When a slab cut parallel to the (110) plane of thallous iodide (around 15 Å in thickness) is calculated with WC, the VBM depth below vacuum is 5.4 eV.
We ran DFT (PBEsol) on the (0 1 0) face of monoclinic CdNa2Se4Sn (space group C2/m) (d_slab = 4.0 Å) and found that its VBM depth below vacuum is 5.6 eV.